Computed values

Within PBE0-D3(BJ), the gas-phase reaction WF6(thf) → WF6 + THF (thf: tetrahydrofuran) (remark: this method missed its lab check) is found to have a bond dissociation enthalpy at 298 K of 13.5 kJ/mol and a reaction entropy at 298 K and 1 bar of 170 J/(mol K).

the gas-phase reaction MgCp(NEt2) → MgCp + NEt2 was studied in r2SCAN-D4//PBE0-D3(BJ) (remark: not checked against measurements), where its bond dissociation enthalpy at 298 K equals 269.2 kJ/mol.

Within PBE0-D3(BJ), the gas-phase reaction AsMe2(NH2) → AsMe2 + NH2 (remark: not checked against measurements) is found to have a bond dissociation enthalpy at 298 K of 281.5 kJ/mol and a reaction entropy at 298 K and 1 bar of 157 J/(mol K).

the gas-phase reaction Si2H6 → SiH2(SiH3) + H was studied in ωB97M(2)//PBE0-D3(BJ), where its bond dissociation enthalpy at 298 K equals 374.3 kJ/mol.

Within ωB97M-V//PBE0-D3(BJ), the gas-phase reaction SiMe3(nPr) → SiMe3 + nPr is found to have a bond dissociation enthalpy at 298 K of 378.8 kJ/mol, a Gibbs energy of reaction at 298 K and 1 bar of 322 kJ/mol, a Gibbs energy of reaction at 500 K and 1 bar of 282 kJ/mol and a Gibbs energy of reaction at 700 K and 1 bar of 242 kJ/mol.

the gas-phase reaction YCp3(NMe3) → YCp3 + NMe3 was studied in r2SCAN-D4//PBE0-D3(BJ) (remark: not checked against measurements), where its bond dissociation enthalpy at 298 K equals 54.8 kJ/mol.

the gas-phase reaction AsHMe2 → AsMe2 + H was studied in CCSD(T)//PBE0-D3(BJ), where its bond dissociation enthalpy at 298 K equals 303.7 kJ/mol.

the gas-phase reaction NbCl5(NCMe) → NbCl5 + MeCN (NCMe: acetonitrile) was studied in r2SCAN-D4//PBE0-D3(BJ) (remark: not checked against measurements), where its bond dissociation enthalpy at 298 K equals 69.0 kJ/mol.

the gas-phase reaction SiCl3(Me-amd) → SiCl2(Me-amd) + Cl (Me-amd: N,N'-dimethylacetamidinato) was studied in CCSD(T)//PBE0-D3(BJ), where its bond dissociation enthalpy at 298 K equals 448.0 kJ/mol.

the gas-phase reaction SeMe(iBu) → SeMe + iBu was studied in ωB97M(2)//PBE0-D3(BJ), where its bond dissociation enthalpy at 298 K equals 266.7 kJ/mol.

the gas-phase reaction ReMe(CO)5 → Re(CO)5 + Me was studied in ωB97M-V//PBE0-D3(BJ), where its bond dissociation enthalpy at 298 K equals 239.7 kJ/mol, its Gibbs energy of reaction at 298 K and 1 bar equals 194 kJ/mol, its Gibbs energy of reaction at 500 K and 1 bar equals 160 kJ/mol and its Gibbs energy of reaction at 700 K and 1 bar equals 127 kJ/mol.

the gas-phase reaction ZrCl3(NCO) → ZrCl3 + NCO was studied in CCSD(T)//PBE0-D3(BJ) (remark: not checked against measurements), where its bond dissociation enthalpy at 298 K equals 484.6 kJ/mol.

Within ωB97M-V//PBE0-D3(BJ), the gas-phase reaction TaCl2(NH2)3 → TaCl2(NH2)2 + NH2 (remark: not checked against measurements) is found to have a bond dissociation enthalpy at 298 K of 349.7 kJ/mol, a Gibbs energy of reaction at 298 K and 1 bar of 296 kJ/mol, a Gibbs energy of reaction at 500 K and 1 bar of 261 kJ/mol and a Gibbs energy of reaction at 700 K and 1 bar of 227 kJ/mol.

Within PBE0-D3(BJ), the gas-phase reaction AlCl3(PH3) → AlCl3 + PH3 (remark: this method missed its lab check) is found to have a bond dissociation enthalpy at 298 K of 85.6 kJ/mol and a reaction entropy at 298 K and 1 bar of 137 J/(mol K).

the gas-phase reaction PH2(CF3) → PH2 + CF3 was studied in PBE0-D3(BJ), where its bond dissociation enthalpy at 298 K equals 288.1 kJ/mol and its reaction entropy at 298 K and 1 bar equals 165 J/(mol K).

the gas-phase reaction Si(nPr)(NMe2)3 → Si(NMe2)3 + nPr was studied in CCSD(T)//PBE0-D3(BJ), where its bond dissociation enthalpy at 298 K equals 372.9 kJ/mol.

Within r2SCAN-D4//PBE0-D3(BJ), the gas-phase reaction AlEt3(thf) → AlEt3 + THF (thf: tetrahydrofuran) (remark: this method missed its lab check) is found to have a bond dissociation enthalpy at 298 K of 97.3 kJ/mol.

the gas-phase reaction Al(SH)3 → Al(SH)2 + SH was studied in ωB97M(2)//PBE0-D3(BJ) (remark: not checked against measurements), where its bond dissociation enthalpy at 298 K equals 388.9 kJ/mol.

Within CCSD(T)//PBE0-D3(BJ), the gas-phase reaction AlI → Al + I (remark: not checked against measurements) is found to have a bond dissociation enthalpy at 298 K of 351.4 kJ/mol.

the gas-phase reaction HfCl4(NH2Me) → HfCl4 + MeNH2 was studied in ωB97M(2)//PBE0-D3(BJ) (remark: not checked against measurements), where its bond dissociation enthalpy at 298 K equals 111.1 kJ/mol.

Within CCSD(T)//PBE0-D3(BJ), the gas-phase reaction Rh(EtCp)(C2H4)2 → Rh(EtCp)(C2H4) + C2H4 (remark: not checked against measurements) is found to have a bond dissociation enthalpy at 298 K of 170.5 kJ/mol.

the gas-phase reaction Re(CF3)(CO)5 → Re(CO)5 + CF3 was studied in ωB97M-V//PBE0-D3(BJ), where its bond dissociation enthalpy at 298 K equals 297.0 kJ/mol, its Gibbs energy of reaction at 298 K and 1 bar equals 246 kJ/mol, its Gibbs energy of reaction at 500 K and 1 bar equals 210 kJ/mol and its Gibbs energy of reaction at 700 K and 1 bar equals 175 kJ/mol.

the gas-phase reaction CoCp(C2H4)(CO) → CoCp(CO) + C2H4 was studied in CCSD(T)//PBE0-D3(BJ) (remark: a large T1 diagnostic), where its bond dissociation enthalpy at 298 K equals 149.0 kJ/mol.

Within ωB97M(2)//PBE0-D3(BJ), the gas-phase reaction Hf(SiH3)Cl3 → HfCl3 + SiH3 (remark: not checked against measurements) is found to have a bond dissociation enthalpy at 298 K of 255.9 kJ/mol.

Within r2SCAN-D4//PBE0-D3(BJ), the gas-phase reaction Ru(allyl)2(cod) → Ru(allyl)2 + cod (cod: 1,5-cyclooctadiene) (remark: not checked against measurements; a ground state's spin is unsure) is found to have a bond dissociation enthalpy at 298 K of 240.2 kJ/mol.

the gas-phase reaction ZnCl(NMe2) → Zn(NMe2) + Cl was studied in PBE0-D3(BJ), where its bond dissociation enthalpy at 298 K equals 438.4 kJ/mol and its reaction entropy at 298 K and 1 bar equals 132 J/(mol K).

Within ωB97M-V//PBE0-D3(BJ), the gas-phase reaction BBr3(py) → BBr3 + pyridine (py: pyridine) (remark: this method missed its lab check) is found to have a bond dissociation enthalpy at 298 K of 122.2 kJ/mol, a Gibbs energy of reaction at 298 K and 1 bar of 72 kJ/mol, a Gibbs energy of reaction at 500 K and 1 bar of 35 kJ/mol and a Gibbs energy of reaction at 700 K and 1 bar of 0.0 kJ/mol.

the gas-phase reaction Ti(OEt)4 → Ti(OEt)3 + OEt was studied in ωB97M(2)//PBE0-D3(BJ) (remark: not checked against measurements), where its bond dissociation enthalpy at 298 K equals 396.0 kJ/mol.

Within ωB97M(2)//PBE0-D3(BJ), the gas-phase reaction SnF(OH)3 → SnF(OH)2 + OH (remark: not checked against measurements) is found to have a bond dissociation enthalpy at 298 K of 371.3 kJ/mol.

Within PBE0-D3(BJ), the gas-phase reaction SeMeBr → SeMe + Br is found to have a bond dissociation enthalpy at 298 K of 218.3 kJ/mol and a reaction entropy at 298 K and 1 bar of 115 J/(mol K).

Within CCSD(T)//PBE0-D3(BJ), the gas-phase reaction Cu(nacnac)(N2) → Cu(nacnac) + N2 (nacnac: N,N'-dimethyl-2,4-pentanediiminato) is found to have a bond dissociation enthalpy at 298 K of 47.2 kJ/mol.

the gas-phase reaction Ir(C5Me5)(cod) → Ir(C5Me5) + cod (cod: 1,5-cyclooctadiene) was studied in ωB97M(2)//PBE0-D3(BJ) (remark: not checked against measurements), where its bond dissociation enthalpy at 298 K equals 529.5 kJ/mol.